Relaxed structures from a DFT study of MoH2Cp2 adsorbed on Si-terminated tetragonal MoSi2(112) precovered with 7.3 H per nm²

They can include metastable forms and reference structures, such as a clean host or a free molecule. Learned potentials proposed many of the starting structures, and made any amorphous part.

A slab (C10H24Mo33Si80), relaxed in rev-vdW-DF2 with the first 64 atoms held:
147
Lattice="12.8556 0 0 -0.0108 12.8556 0 0 0 27.5" pbc="T T F"
Si 0.033 0.033 6
Si 6.461 0.033 6
Si 3.244 3.247 6
Si 9.672 3.247 6
Si 0.028 6.461 6
Si 6.456 6.461 6
Si 3.239 9.675 6
Si 9.667 9.675 6
Si 4.03 0.817 6.673
Si 10.458 0.817 6.673
Si 0.814 4.031 6.673
Si 7.242 4.031 6.673
Si 4.025 7.245 6.673
Si 10.453 7.245 6.673
Si 0.808 10.459 6.673
Si 7.236 10.459 6.673
Mo 1.63 1.631 7.321
Mo 8.058 1.631 7.321
Mo 4.841 4.845 7.321
Mo 11.269 4.845 7.321
Mo 1.624 8.059 7.321
Mo 8.052 8.059 7.321
Mo 4.836 11.273 7.321
Mo 11.263 11.273 7.321
Si 5.657 2.445 7.968
Si 12.085 2.445 7.968
Si 2.44 5.659 7.968
Si 8.868 5.659 7.968
Si 5.652 8.873 7.968
Si 12.079 8.873 7.968
Si 2.435 12.087 7.968
Si 8.863 12.087 7.968
Si 0.015 0.015 8.641
Si 6.443 0.015 8.641
Si 3.226 3.229 8.641
Si 9.654 3.229 8.641
Si 0.01 6.443 8.641
Si 6.438 6.443 8.641
Si 3.221 9.657 8.641
Si 9.649 9.657 8.641
Mo 4.042 0.829 9.289
Mo 10.47 0.829 9.289
Mo 0.826 4.043 9.289
Mo 7.253 4.043 9.289
Mo 4.037 7.257 9.289
Mo 10.465 7.257 9.289
Mo 0.82 10.471 9.289
Mo 7.248 10.471 9.289
Si 1.642 1.643 9.937
Si 8.069 1.643 9.937
Si 4.853 4.857 9.937
Si 11.281 4.857 9.937
Si 1.636 8.071 9.937
Si 8.064 8.071 9.937
Si 4.847 11.285 9.937
Si 11.275 11.285 9.937
Si 5.639 2.427 10.609
Si 12.066 2.427 10.609
Si 2.422 5.641 10.609
Si 8.85 5.641 10.609
Si 5.633 8.855 10.609
Si 12.061 8.855 10.609
Si 2.417 12.069 10.609
Si 8.845 12.069 10.609
Mo 0.021 0.024 11.279
Mo 6.454 0.006 11.273
Mo 3.22 3.238 11.275
Mo 9.675 3.219 11.259
Mo 0.031 6.431 11.265
Mo 6.429 6.46 11.265
Mo 3.237 9.662 11.277
Mo 9.638 9.672 11.271
Si 4.028 0.815 11.872
Si 10.451 0.82 11.882
Si 0.805 4.035 11.879
Si 7.238 4.023 11.873
Si 4.019 7.246 11.88
Si 10.448 7.227 11.863
Si 0.803 10.454 11.871
Si 7.234 10.459 11.876
Si 1.633 1.613 12.742
Si 8.065 1.623 12.742
Si 4.847 4.825 12.73
Si 1.621 8.046 12.736
Si 8.069 8.043 12.732
Si 11.268 11.244 12.726
Si 4.843 11.256 12.748
Si 11.278 4.846 12.769
Mo 5.636 2.417 13.144
Mo 8.841 5.623 13.139
Mo 12.052 8.835 13.114
Mo 12.055 2.416 13.208
Mo 2.406 5.63 13.213
Mo 5.622 8.84 13.217
Mo 2.396 12.046 13.212
Mo 8.829 12.052 13.217
Si 6.474 0.007 13.84
Si 3.28 3.184 13.848
Si 9.696 3.207 13.823
Si 6.508 6.404 13.828
Si 3.258 9.621 13.85
Si 0.044 12.819 13.849
Si 0.043 6.457 13.851
Si 9.725 9.618 13.857
Si 4.155 0.568 14.467
Si 10.632 0.557 14.495
Si 0.972 3.783 14.485
Si 7.375 3.787 14.498
Si 4.216 6.957 14.491
Si 10.552 7.088 14.453
Si 0.947 10.139 14.479
Si 7.389 10.217 14.484
H 12.408 2.578 14.922
H 2.713 5.891 14.924
H 5.941 9.041 14.931
H 2.726 12.22 14.921
H 9.166 12.288 14.927
H 4.16 0.663 15.968
H 10.641 0.725 15.993
H 0.986 3.923 15.986
H 4.265 7.072 15.994
H 10.614 7.218 15.958
H 0.95 10.234 15.988
H 7.417 10.345 15.986
H 4.788 3.087 16.208
H 6.608 4.739 16.213
H 10.1 4.656 16.2
H 8.297 2.927 16.316
H 8.227 6.568 16.26
H 6.625 1.143 16.381
C 5.378 2.857 17.094
C 9.483 4.905 17.061
C 8.496 5.928 17.098
C 6.357 1.83 17.181
Mo 7.435 3.879 17.454
C 5.34 3.556 18.334
C 9.518 4.26 18.332
C 7.902 5.935 18.388
C 6.946 1.877 18.475
H 10.189 3.456 18.619
H 4.677 4.381 18.577
H 7.117 6.608 18.722
H 7.72 1.212 18.846
C 6.309 2.943 19.193
C 8.538 4.904 19.156
H 6.504 3.217 20.226
H 8.338 4.676 20.199

A slab (C10H24Mo33Si80), relaxed in rev-vdW-DF2 with the first 64 atoms held:
147
Lattice="12.8556 0 0 -0.0108 12.8556 0 0 0 27.5" pbc="T T F"
Si 0.033 0.033 6
Si 6.461 0.033 6
Si 3.244 3.247 6
Si 9.672 3.247 6
Si 0.028 6.461 6
Si 6.456 6.461 6
Si 3.239 9.675 6
Si 9.667 9.675 6
Si 4.03 0.817 6.673
Si 10.458 0.817 6.673
Si 0.814 4.031 6.673
Si 7.242 4.031 6.673
Si 4.025 7.245 6.673
Si 10.453 7.245 6.673
Si 0.808 10.459 6.673
Si 7.236 10.459 6.673
Mo 1.63 1.631 7.321
Mo 8.058 1.631 7.321
Mo 4.841 4.845 7.321
Mo 11.269 4.845 7.321
Mo 1.624 8.059 7.321
Mo 8.052 8.059 7.321
Mo 4.836 11.273 7.321
Mo 11.263 11.273 7.321
Si 5.657 2.445 7.968
Si 12.085 2.445 7.968
Si 2.44 5.659 7.968
Si 8.868 5.659 7.968
Si 5.652 8.873 7.968
Si 12.079 8.873 7.968
Si 2.435 12.087 7.968
Si 8.863 12.087 7.968
Si 0.015 0.015 8.641
Si 6.443 0.015 8.641
Si 3.226 3.229 8.641
Si 9.654 3.229 8.641
Si 0.01 6.443 8.641
Si 6.438 6.443 8.641
Si 3.221 9.657 8.641
Si 9.649 9.657 8.641
Mo 4.042 0.829 9.289
Mo 10.47 0.829 9.289
Mo 0.826 4.043 9.289
Mo 7.253 4.043 9.289
Mo 4.037 7.257 9.289
Mo 10.465 7.257 9.289
Mo 0.82 10.471 9.289
Mo 7.248 10.471 9.289
Si 1.642 1.643 9.937
Si 8.069 1.643 9.937
Si 4.853 4.857 9.937
Si 11.281 4.857 9.937
Si 1.636 8.071 9.937
Si 8.064 8.071 9.937
Si 4.847 11.285 9.937
Si 11.275 11.285 9.937
Si 5.639 2.427 10.609
Si 12.066 2.427 10.609
Si 2.422 5.641 10.609
Si 8.85 5.641 10.609
Si 5.633 8.855 10.609
Si 12.061 8.855 10.609
Si 2.417 12.069 10.609
Si 8.845 12.069 10.609
Mo 0.024 0.004 11.265
Mo 6.453 0.006 11.267
Mo 3.228 3.238 11.264
Mo 9.652 3.225 11.253
Mo 0.026 6.451 11.273
Mo 6.427 6.466 11.259
Mo 3.225 9.665 11.279
Mo 9.655 9.666 11.279
Si 4.018 0.827 11.879
Si 10.454 0.812 11.875
Si 0.804 4.031 11.876
Si 7.242 4.018 11.883
Si 4.033 7.23 11.885
Si 10.441 7.244 11.88
Si 0.814 10.446 11.881
Si 7.227 10.465 11.887
Si 1.625 1.639 12.72
Si 8.058 1.659 12.748
Si 4.83 4.842 12.706
Si 11.271 4.832 12.714
Si 1.607 8.047 12.713
Si 8.056 8.033 12.736
Si 4.845 11.272 12.734
Si 11.255 11.27 12.712
Mo 12.048 2.418 13.117
Mo 8.833 5.629 13.122
Mo 5.63 2.414 13.151
Mo 2.411 5.611 13.212
Mo 5.61 8.848 13.217
Mo 12.054 8.83 13.206
Mo 2.384 12.066 13.205
Mo 8.846 12.052 13.213
Si 6.517 0.016 13.839
Si 12.825 0.103 13.839
Si 6.421 6.492 13.825
Si 3.169 9.722 13.843
Si 3.283 3.194 13.852
Si 9.677 3.321 13.852
Si 0.059 6.391 13.855
Si 9.71 9.605 13.852
Si 4.233 0.479 14.471
Si 10.206 1.003 14.479
Si 0.957 3.704 14.484
Si 6.942 4.223 14.487
Si 10.629 6.904 14.475
Si 3.688 7.458 14.482
Si 7.44 10.143 14.495
Si 0.467 10.674 14.485
H 2.912 5.771 14.893
H 12.565 8.97 14.885
H 5.72 9.315 14.907
H 9.349 12.147 14.893
H 2.496 12.564 14.882
H 8.21 6.707 15.921
H 4.271 0.474 15.976
H 10.267 1.042 15.988
H 7.182 1.754 16.033
H 1.01 3.769 15.997
H 10.665 7.026 15.986
H 3.778 7.508 15.987
H 7.467 10.259 15.997
H 0.554 10.733 15.986
H 7.948 4.139 16.076
H 5.563 4.823 16.496
H 4.689 2.562 16.583
C 7.856 6.497 16.93
H 5.746 7.243 16.871
C 6.847 2.155 16.989
C 5.522 2.584 17.278
C 6.554 6.776 17.428
Mo 6.917 4.445 17.452
H 9.677 5.602 17.892
C 8.629 5.875 17.962
C 7.665 2.378 18.134
H 8.719 2.129 18.217
C 5.495 3.076 18.612
C 6.489 6.308 18.766
C 6.822 2.943 19.146
H 4.622 3.461 19.13
C 7.773 5.76 19.101
H 5.621 6.361 19.418
H 8.055 5.357 20.069
H 7.124 3.194 20.158

A slab (C10H24Mo33Si80), relaxed in rev-vdW-DF2 with the first 64 atoms held:
147
Lattice="12.8556 0 0 -0.0108 12.8556 0 0 0 27.5" pbc="T T F"
Si 0.033 0.033 6
Si 6.461 0.033 6
Si 3.244 3.247 6
Si 9.672 3.247 6
Si 0.028 6.461 6
Si 6.456 6.461 6
Si 3.239 9.675 6
Si 9.667 9.675 6
Si 4.03 0.817 6.673
Si 10.458 0.817 6.673
Si 0.814 4.031 6.673
Si 7.242 4.031 6.673
Si 4.025 7.245 6.673
Si 10.453 7.245 6.673
Si 0.808 10.459 6.673
Si 7.236 10.459 6.673
Mo 1.63 1.631 7.321
Mo 8.058 1.631 7.321
Mo 4.841 4.845 7.321
Mo 11.269 4.845 7.321
Mo 1.624 8.059 7.321
Mo 8.052 8.059 7.321
Mo 4.836 11.273 7.321
Mo 11.263 11.273 7.321
Si 5.657 2.445 7.968
Si 12.085 2.445 7.968
Si 2.44 5.659 7.968
Si 8.868 5.659 7.968
Si 5.652 8.873 7.968
Si 12.079 8.873 7.968
Si 2.435 12.087 7.968
Si 8.863 12.087 7.968
Si 0.015 0.015 8.641
Si 6.443 0.015 8.641
Si 3.226 3.229 8.641
Si 9.654 3.229 8.641
Si 0.01 6.443 8.641
Si 6.438 6.443 8.641
Si 3.221 9.657 8.641
Si 9.649 9.657 8.641
Mo 4.042 0.829 9.289
Mo 10.47 0.829 9.289
Mo 0.826 4.043 9.289
Mo 7.253 4.043 9.289
Mo 4.037 7.257 9.289
Mo 10.465 7.257 9.289
Mo 0.82 10.471 9.289
Mo 7.248 10.471 9.289
Si 1.642 1.643 9.937
Si 8.069 1.643 9.937
Si 4.853 4.857 9.937
Si 11.281 4.857 9.937
Si 1.636 8.071 9.937
Si 8.064 8.071 9.937
Si 4.847 11.285 9.937
Si 11.275 11.285 9.937
Si 5.639 2.427 10.609
Si 12.066 2.427 10.609
Si 2.422 5.641 10.609
Si 8.85 5.641 10.609
Si 5.633 8.855 10.609
Si 12.061 8.855 10.609
Si 2.417 12.069 10.609
Si 8.845 12.069 10.609
Mo 0.008 0.032 11.269
Mo 6.461 0.009 11.275
Mo 3.216 3.245 11.283
Mo 9.672 3.213 11.259
Mo 0.019 6.424 11.29
Mo 6.427 6.459 11.264
Mo 3.246 9.648 11.266
Mo 9.637 9.677 11.27
Si 4.036 0.813 11.859
Si 10.454 0.818 11.877
Si 7.23 4.033 11.887
Si 0.791 4.05 11.911
Si 10.466 7.215 11.891
Si 4.023 7.25 11.876
Si 7.247 10.447 11.873
Si 0.802 10.452 11.871
Si 1.637 1.61 12.693
Si 8.066 1.621 12.694
Si 4.845 4.829 12.729
Si 11.235 4.815 12.668
Si 1.662 8.093 12.69
Si 8.058 8.064 12.711
Si 4.827 11.268 12.724
Si 11.284 11.251 12.735
Mo 8.832 5.631 13.122
Mo 12.054 8.838 13.124
Mo 2.418 12.054 13.116
Mo 5.635 2.407 13.159
Mo 12.056 2.392 13.219
Mo 2.399 5.638 13.215
Mo 5.63 8.847 13.216
Mo 8.822 12.064 13.214
Si 6.432 0.053 13.842
Si 9.717 3.235 13.819
Si 6.502 6.415 13.833
Si 3.3 3.189 13.852
Si 0.098 6.577 13.869
Si 3.259 9.671 13.868
Si 9.655 9.723 13.855
Si 0.115 12.812 13.853
Si 10.688 0.487 14.469
Si 4 0.679 14.463
Si 1.028 3.72 14.494
Si 7.453 3.689 14.512
H 11.987 5.496 14.474
Si 4.195 6.99 14.474
Si 10.126 7.455 14.464
Si 0.928 10.207 14.487
Si 7.015 10.577 14.495
H 12.373 2.66 14.928
H 2.596 5.998 14.924
H 6.069 8.952 14.912
H 9.015 12.536 14.896
H 5.005 4.454 15.864
H 10.738 0.558 15.976
H 4.026 0.666 15.977
H 1.011 3.906 15.991
H 7.509 4.89 16.021
H 10.027 4.927 15.984
H 4.238 7.104 15.977
H 10.236 7.409 15.98
H 0.941 10.302 15.997
H 7.112 10.643 15.997
H 7.689 2.426 16.582
H 5.288 1.948 16.768
H 10.159 2.359 16.802
C 5.313 4.179 16.871
C 9.752 4.554 16.971
C 5.463 2.848 17.349
C 9.809 3.201 17.396
Mo 7.56 3.893 17.437
C 5.658 5.087 17.917
H 5.606 6.17 17.858
C 9.234 5.352 18.033
H 9.108 6.431 18.009
C 5.9 2.909 18.699
C 9.313 3.133 18.728
C 6.013 4.294 19.055
C 8.969 4.468 19.127
H 6.097 2.057 19.344
H 9.235 2.234 19.332
H 6.285 4.677 20.034
H 8.605 4.76 20.107

A slab (C10H24Mo33Si80), relaxed in rev-vdW-DF2 with the first 64 atoms held:
147
Lattice="12.8556 0 0 -0.0108 12.8556 0 0 0 27.5" pbc="T T F"
Si 0.033 0.033 6
Si 6.461 0.033 6
Si 3.244 3.247 6
Si 9.672 3.247 6
Si 0.028 6.461 6
Si 6.456 6.461 6
Si 3.239 9.675 6
Si 9.667 9.675 6
Si 4.03 0.817 6.673
Si 10.458 0.817 6.673
Si 0.814 4.031 6.673
Si 7.242 4.031 6.673
Si 4.025 7.245 6.673
Si 10.453 7.245 6.673
Si 0.808 10.459 6.673
Si 7.236 10.459 6.673
Mo 1.63 1.631 7.321
Mo 8.058 1.631 7.321
Mo 4.841 4.845 7.321
Mo 11.269 4.845 7.321
Mo 1.624 8.059 7.321
Mo 8.052 8.059 7.321
Mo 4.836 11.273 7.321
Mo 11.263 11.273 7.321
Si 5.657 2.445 7.968
Si 12.085 2.445 7.968
Si 2.44 5.659 7.968
Si 8.868 5.659 7.968
Si 5.652 8.873 7.968
Si 12.079 8.873 7.968
Si 2.435 12.087 7.968
Si 8.863 12.087 7.968
Si 0.015 0.015 8.641
Si 6.443 0.015 8.641
Si 3.226 3.229 8.641
Si 9.654 3.229 8.641
Si 0.01 6.443 8.641
Si 6.438 6.443 8.641
Si 3.221 9.657 8.641
Si 9.649 9.657 8.641
Mo 4.042 0.829 9.289
Mo 10.47 0.829 9.289
Mo 0.826 4.043 9.289
Mo 7.253 4.043 9.289
Mo 4.037 7.257 9.289
Mo 10.465 7.257 9.289
Mo 0.82 10.471 9.289
Mo 7.248 10.471 9.289
Si 1.642 1.643 9.937
Si 8.069 1.643 9.937
Si 4.853 4.857 9.937
Si 11.281 4.857 9.937
Si 1.636 8.071 9.937
Si 8.064 8.071 9.937
Si 4.847 11.285 9.937
Si 11.275 11.285 9.937
Si 5.639 2.427 10.609
Si 12.066 2.427 10.609
Si 2.422 5.641 10.609
Si 8.85 5.641 10.609
Si 5.633 8.855 10.609
Si 12.061 8.855 10.609
Si 2.417 12.069 10.609
Si 8.845 12.069 10.609
Mo 0.02 0.03 11.274
Mo 6.455 0.007 11.27
Mo 3.221 3.238 11.269
Mo 9.669 3.217 11.261
Mo 0.031 6.431 11.264
Mo 6.425 6.463 11.258
Mo 3.228 9.664 11.277
Mo 9.64 9.671 11.267
Si 4.021 0.825 11.88
Si 10.465 0.805 11.883
Si 0.799 4.04 11.884
Si 7.242 4.018 11.88
Si 4.03 7.234 11.885
Si 10.441 7.236 11.867
Si 0.809 10.447 11.877
Si 7.229 10.461 11.881
Si 1.625 1.623 12.725
Si 8.048 1.64 12.727
Si 4.83 4.846 12.694
Si 11.279 4.855 12.731
Si 8.062 8.044 12.747
Si 1.596 8.058 12.727
Si 4.843 11.27 12.725
Si 11.26 11.261 12.705
Mo 5.636 2.411 13.149
Mo 8.834 5.633 13.122
Mo 12.048 8.834 13.119
Mo 12.043 2.415 13.211
Mo 2.413 5.614 13.213
Mo 5.612 8.851 13.214
Mo 8.844 12.039 13.213
Mo 2.39 12.062 13.203
Si 6.515 0.009 13.844
Si 3.307 3.187 13.842
Si 9.62 3.32 13.83
Si 6.415 6.498 13.82
Si 9.738 9.61 13.849
Si 3.161 9.721 13.845
Si 12.831 0.051 13.852
Si 0.061 6.457 13.865
Si 4.236 0.47 14.473
Si 10.136 1.036 14.488
Si 1.024 3.709 14.487
Si 6.909 4.238 14.494
Si 10.604 6.986 14.457
Si 3.691 7.455 14.483
Si 7.432 10.154 14.486
Si 0.464 10.612 14.485
H 12.191 2.899 14.897
H 2.897 5.758 14.898
H 5.701 9.351 14.897
H 9.362 12.194 14.89
H 2.491 12.575 14.877
H 8.205 6.688 15.903
H 4.271 0.483 15.978
H 10.204 1.103 15.994
H 7.021 1.762 16.04
H 1.079 3.788 15.991
H 10.616 7.075 15.971
H 3.798 7.496 15.988
H 7.485 10.226 15.99
H 0.556 10.632 15.994
H 7.915 4.107 16.09
H 5.544 4.885 16.474
H 4.562 2.665 16.587
C 7.86 6.484 16.917
H 5.774 7.295 16.897
C 6.704 2.178 16.996
C 5.397 2.66 17.282
Mo 6.873 4.463 17.445
C 6.578 6.803 17.44
H 9.672 5.534 17.847
C 8.633 5.837 17.935
C 7.529 2.37 18.141
H 8.572 2.079 18.226
C 5.391 3.161 18.613
C 6.523 6.335 18.777
C 6.71 2.976 19.149
H 4.534 3.586 19.128
C 7.794 5.747 19.088
H 5.668 6.41 19.443
H 8.08 5.331 20.05
H 7.021 3.221 20.16

A slab (C10H24Mo33Si80, net moment 0.3 μB), relaxed in rev-vdW-DF2 with the first 64 atoms held:
147
Lattice="12.8556 0 0 -0.0108 12.8556 0 0 0 27.5" pbc="T T F"
Si 0.033 0.033 6
Si 6.461 0.033 6
Si 3.244 3.247 6
Si 9.672 3.247 6
Si 0.028 6.461 6
Si 6.456 6.461 6
Si 3.239 9.675 6
Si 9.667 9.675 6
Si 4.03 0.817 6.673
Si 10.458 0.817 6.673
Si 0.814 4.031 6.673
Si 7.242 4.031 6.673
Si 4.025 7.245 6.673
Si 10.453 7.245 6.673
Si 0.808 10.459 6.673
Si 7.236 10.459 6.673
Mo 1.63 1.631 7.321
Mo 8.058 1.631 7.321
Mo 4.841 4.845 7.321
Mo 11.269 4.845 7.321
Mo 1.624 8.059 7.321
Mo 8.052 8.059 7.321
Mo 4.836 11.273 7.321
Mo 11.263 11.273 7.321
Si 5.657 2.445 7.968
Si 12.085 2.445 7.968
Si 2.44 5.659 7.968
Si 8.868 5.659 7.968
Si 5.652 8.873 7.968
Si 12.079 8.873 7.968
Si 2.435 12.087 7.968
Si 8.863 12.087 7.968
Si 0.015 0.015 8.641
Si 6.443 0.015 8.641
Si 3.226 3.229 8.641
Si 9.654 3.229 8.641
Si 0.01 6.443 8.641
Si 6.438 6.443 8.641
Si 3.221 9.657 8.641
Si 9.649 9.657 8.641
Mo 4.042 0.829 9.289
Mo 10.47 0.829 9.289
Mo 0.826 4.043 9.289
Mo 7.253 4.043 9.289
Mo 4.037 7.257 9.289
Mo 10.465 7.257 9.289
Mo 0.82 10.471 9.289
Mo 7.248 10.471 9.289
Si 1.642 1.643 9.937
Si 8.069 1.643 9.937
Si 4.853 4.857 9.937
Si 11.281 4.857 9.937
Si 1.636 8.071 9.937
Si 8.064 8.071 9.937
Si 4.847 11.285 9.937
Si 11.275 11.285 9.937
Si 5.639 2.427 10.609
Si 12.066 2.427 10.609
Si 2.422 5.641 10.609
Si 8.85 5.641 10.609
Si 5.633 8.855 10.609
Si 12.061 8.855 10.609
Si 2.417 12.069 10.609
Si 8.845 12.069 10.609
Mo 0.033 0.002 11.265
Mo 6.432 0.028 11.27
Mo 3.244 3.217 11.265
Mo 9.643 3.241 11.27
Mo 6.454 6.43 11.266
Mo -0.001 6.456 11.271
Mo 9.667 9.643 11.266
Mo 3.209 9.671 11.27
Si 4.024 0.819 11.882
Si 10.455 0.805 11.866
Si 0.81 4.021 11.867
Si 7.234 4.035 11.88
Si 4.022 7.231 11.861
Si 10.445 7.248 11.883
Si 7.234 10.448 11.865
Si 0.801 10.461 11.88
Si 8.066 1.609 12.731
Si 11.276 4.827 12.737
Si 1.631 8.041 12.733
Si 4.844 11.255 12.736
Si 1.631 1.627 12.752
Si 4.84 4.837 12.757
Si 8.054 8.055 12.762
Si 11.265 11.268 12.755
Mo 12.061 2.411 13.125
Mo 2.415 5.628 13.127
Mo 5.625 8.843 13.122
Mo 8.838 12.053 13.126
Mo 5.626 2.408 13.213
Mo 8.834 5.626 13.216
Mo 12.048 8.84 13.217
Mo 2.402 12.055 13.214
Si 0.039 0.023 13.844
Si 3.251 3.233 13.846
Si 6.447 6.453 13.839
Si 3.283 9.619 13.849
Si 9.675 9.664 13.846
Si 9.732 3.18 13.851
Si 0.079 6.394 13.854
Si 6.503 12.82 13.852
Si 4.189 0.579 14.491
Si 10.548 0.623 14.476
Si 0.907 3.836 14.477
Si 7.418 3.772 14.474
Si 10.61 6.999 14.492
Si 4.071 7.119 14.459
Si 0.947 10.237 14.491
Si 7.327 10.264 14.476
H 5.947 2.649 14.919
H 9.129 5.883 14.927
H 12.354 9.095 14.926
H 2.703 12.341 14.92
H 4.223 0.704 15.989
H 10.54 0.688 15.986
H 0.896 3.897 15.987
H 7.446 3.895 15.974
H 10.639 7.125 15.99
H 4.073 7.196 15.97
H 7.314 10.321 15.987
H 0.984 10.362 15.989
H 4.812 4.66 16.066
H 6.624 6.382 16.666
C 4.425 4.3 17.016
H 2.692 5.688 17.412
H 5.758 2.537 17.469
C 3.31 4.852 17.729
C 4.933 3.182 17.758
C 6.621 6.414 17.753
H 5.122 8.035 18.206
H 8.163 4.864 18.303
C 7.436 5.608 18.615
C 5.825 7.288 18.564
C 4.125 3.048 18.925
C 3.133 4.07 18.907
Mo 5.223 5.108 18.967
H 4.246 2.295 19.697
H 2.371 4.225 19.664
C 6.156 7.021 19.924
C 7.142 5.993 19.956
H 5.682 4.169 20.299
H 4.273 5.632 20.266
H 7.591 5.574 20.85
H 5.729 7.515 20.79

A slab (H12Mo32Si80), relaxed in rev-vdW-DF2 with the first 64 atoms held:
124
Lattice="12.8556 0 0 -0.0108 12.8556 0 0 0 27.5" pbc="T T F"
Si 0.033 0.033 6
Si 6.461 0.033 6
Si 3.244 3.247 6
Si 9.672 3.247 6
Si 0.028 6.461 6
Si 6.456 6.461 6
Si 3.239 9.675 6
Si 9.667 9.675 6
Si 4.03 0.817 6.673
Si 10.458 0.817 6.673
Si 0.814 4.031 6.673
Si 7.242 4.031 6.673
Si 4.025 7.245 6.673
Si 10.453 7.245 6.673
Si 0.808 10.459 6.673
Si 7.236 10.459 6.673
Mo 1.63 1.631 7.321
Mo 8.058 1.631 7.321
Mo 4.841 4.845 7.321
Mo 11.269 4.845 7.321
Mo 1.624 8.059 7.321
Mo 8.052 8.059 7.321
Mo 4.836 11.273 7.321
Mo 11.263 11.273 7.321
Si 5.657 2.445 7.968
Si 12.085 2.445 7.968
Si 2.44 5.659 7.968
Si 8.868 5.659 7.968
Si 5.652 8.873 7.968
Si 12.079 8.873 7.968
Si 2.435 12.087 7.968
Si 8.863 12.087 7.968
Si 0.015 0.015 8.641
Si 6.443 0.015 8.641
Si 3.226 3.229 8.641
Si 9.654 3.229 8.641
Si 0.01 6.443 8.641
Si 6.438 6.443 8.641
Si 3.221 9.657 8.641
Si 9.649 9.657 8.641
Mo 4.042 0.829 9.289
Mo 10.47 0.829 9.289
Mo 0.826 4.043 9.289
Mo 7.253 4.043 9.289
Mo 4.037 7.257 9.289
Mo 10.465 7.257 9.289
Mo 0.82 10.471 9.289
Mo 7.248 10.471 9.289
Si 1.642 1.643 9.937
Si 8.069 1.643 9.937
Si 4.853 4.857 9.937
Si 11.281 4.857 9.937
Si 1.636 8.071 9.937
Si 8.064 8.071 9.937
Si 4.847 11.285 9.937
Si 11.275 11.285 9.937
Si 5.639 2.427 10.609
Si 12.066 2.427 10.609
Si 2.422 5.641 10.609
Si 8.85 5.641 10.609
Si 5.633 8.855 10.609
Si 12.061 8.855 10.609
Si 2.417 12.069 10.609
Si 8.845 12.069 10.609
Mo 0.022 0.029 11.273
Mo 6.454 0.011 11.272
Mo 3.227 3.236 11.267
Mo 9.668 3.22 11.258
Mo 0.025 6.432 11.265
Mo 6.431 6.462 11.253
Mo 3.228 9.665 11.276
Mo 9.64 9.669 11.265
Si 4.02 0.82 11.879
Si 10.467 0.804 11.883
Si 0.8 4.039 11.886
Si 7.24 4.018 11.85
Si 4.029 7.236 11.887
Si 10.439 7.236 11.867
Si 0.812 10.448 11.88
Si 7.23 10.459 11.88
Si 1.629 1.623 12.732
Si 8.053 1.629 12.727
Si 4.838 4.864 12.719
Si 11.279 4.856 12.749
Si 1.598 8.058 12.74
Si 4.842 11.272 12.73
Si 11.264 11.262 12.713
Si 8.058 8.042 12.762
Mo 12.045 8.835 13.121
Mo 5.633 2.404 13.159
Mo 12.046 2.413 13.203
Mo 2.408 5.617 13.207
Mo 8.824 5.62 13.15
Mo 5.613 8.853 13.202
Mo 8.843 12.036 13.208
Mo 2.398 12.063 13.212
Si 3.298 3.191 13.838
Si 9.633 3.29 13.826
Si 9.73 9.615 13.844
Si 3.169 9.711 13.848
Si 12.836 0.05 13.854
Si 0.051 6.456 13.87
Si 6.396 6.499 13.858
Si 6.492 12.849 13.854
Si 7.004 4.155 14.311
Si 4.225 0.519 14.502
Si 10.165 1.005 14.493
Si 1.016 3.721 14.491
Si 10.579 7.018 14.466
Si 3.72 7.435 14.497
Si 7.415 10.167 14.488
Si 0.482 10.604 14.487
H 12.208 2.885 14.89
H 2.883 5.764 14.894
H 5.714 9.366 14.881
H 9.332 12.206 14.891
H 2.538 12.539 14.898
H 4.262 0.622 16
H 10.236 1.081 15.991
H 1.069 3.806 15.989
H 10.521 7.082 15.973
H 3.844 7.473 15.992
H 7.48 10.237 15.986
H 0.565 10.617 15.993
